First-principles data

At the a search for surface states (r²SCAN+rVV10) level, AgIrS2 (P2_1/m, monoclinic) (remark: may differ on a face or cut of like energy) shows a computed reach of empty surface states into the gap of 0.00 eV, a computed reach of filled surface states into the gap of 0.21 eV and a computed part of the gap that surface states fill of 0.21 eV.

At the r2SCAN level, Ta16AlC8As7 (P-6m2) shows a net moment of 0.0 μB/atom.

At the r2SCAN level, interstitial Be in FeB-type TiSi (Pnma) shows a binding energy of one added Be atom of -1.99 eV, a volume that one added Be atom takes up of 7.8 Å³ and a change of the cell's net moment with one Be atom added of 0.00 μB.

At the r²SCAN+U level, Sc2V2O7 (Fd-3m, cubic) shows a volume of 10 Å³/atom.

At the G0W0 from r²SCAN level, ZrSnO4 (P2/c) shows a computed band gap by G0W0 of 5.74 eV.

According to r²SCAN+U, CaLaFeSbO6 (P1) has a net moment of 0.0 μB/atom.

At the r²SCAN+rVV10 level, the (210) surface of In3GaBi4 (P-43m) shows a surface energy of 0.5 J/m2.

At the r²SCAN+rVV10 level, Hf5NiSb3 (P63/mcm) shows a density of 12.31 g/cm³, an energy above competing phases of -1 meV/atom, a cohesive energy of 5.80 eV/atom and a states at Fermi level of 0.59 per eV per atom.

At the r2SCAN level, Ho2Tl3 (P4/m, tetragonal) shows a density of 11.84 g/cm³, an energy above competing phases of 17 meV/atom and a states at Fermi level of 0.48 per eV per atom.

According to the study of doping limits (r²SCAN, against HSE06's band edges), Cu4CdGe2S7 (Cc, monoclinic) has a n-type doping limit below the conduction-band bottom of 0.87 eV, a p-type doping limit above the valence-band top of 0.17 eV and a higher doping limit of 0.87 eV.

Measurements on TiO2 (C2/m) find a band gap of 3.0 eV (TiO2 (B), n-type). According to HSE06, titanium dioxide-B has a computed band gap of 4.4 eV.

Measurements on BaFeF5 (phase not stated) find a density of 4.49 g/cm³ (tetragonal, directly measured density). According to r²SCAN+rVV10, BaFeF5 (P2_12_12_1, orthorhombic) has a density of 4.95 g/cm³, an energy above competing phases of -23 meV/atom and a cohesive energy of 5.04 eV/atom.